Simulation summary

[N12] monoclinic Sc2Bi2Sb2Te9 (Cm, No. 8), freestanding sheet, 1L: E_vac − E_CBM = 3.94 eV
[HSE06+D3] In2TeS (R3m), sheet, 2 layers (remark: doubtful): E_vac − E_CBM = 4.87 eV
[PET-OMat-S (machine-learned potential)] tetragonal strontium cobalt ruthenium germanide SrCoRuGe2 (I-4m2, No. 119) (remark: without LO-TO splitting): ω_max(Γ) = 291 cm^-1
[OFR2] cubic Ru-Rh-Al compound RuRhAl2 (Fm-3m, No. 225) (remark: doubtful): electronic density of states near the Fermi level (within about 0.4 eV) = 0.399 states/eV per atom
[r²SCAN] (110) tetragonal Sc-Ru-Ni compound Sc3Ru2Ni surface (P4/mmm, No. 123), 6.7 Å thin film: average nearest-neighbor distance = 2.676 Å, film thickness (nucleus to nucleus) = 4.509 Å, smallest interatomic separation = 2.593 Å
[GGA-PBEsol] (110) cubic Sr-Au-Bi compound Sr2AuBi surface (Fm-3m, No. 225), 8.3 Å thin film (remark: doubtful): work function Φ = 3.18 eV
[r²SCAN] orthorhombic La2TaN3O (Immm, No. 71): theoretical width of the largest electronic gap close to EF = 0.670 eV, theoretical energy separation between the highest filled and lowest empty states = 0.670 eV
[HSE] (111) cubic Cs2PoI6 surface (Fm-3m, No. 225), 13.5 Å thin film: average nearest-neighbor distance = 3.241 Å, film thickness (nucleus to nucleus) = 10.42 Å, smallest interatomic separation = 2.978 Å
[GGA-PBEsol] RuIr5Ga4 (P4/mmm): electronic density of states near the Fermi level (within about 0.2 eV) = 0.507 states/eV per atom, Hill-averaged shear modulus GH = 93.44 GPa, Hill-averaged Young's modulus = 250.5 GPa, C11 = 465.9 GPa, C12 = 112.7 GPa, C13 = 228.2 GPa
[MS2] (110) cubic HfSeTe surface (F-43m, No. 216), 11.0 Å thin film: IP = 5.25 eV
[HSE] Mg4TeSeS10 (P-1): theoretical bandgap = 0.00 eV
[GGA-PBEsol] monoclinic barium calcium cobalt germanide BaCaCo5Ge4 (Cm, No. 8): average volume per atom = 17.0 Å3/atom